Computed values

compound; space group; system; functional; result
Ti5ZnSb2; I4/mcm; (100) face; the study of adsorption in HSE06 (starting from r2SCAN's structures); CO adsorption energy (HSE06) -3.743 eV
BaZnInPb2; I4mm; -; DFT-r2SCAN; formation energy from the elements -0.43 eV per atom
HgZn4Se5; I-4; -; HSE06 with spin-orbit coupling where it matters, at 300 K; m*_DOS,h (HSE06) 0.97 mₑ
Mn16AsO31; Fmm2; -; r2SCAN+U; total magnetic moment per atom 0.52 Bohr magnetons per atom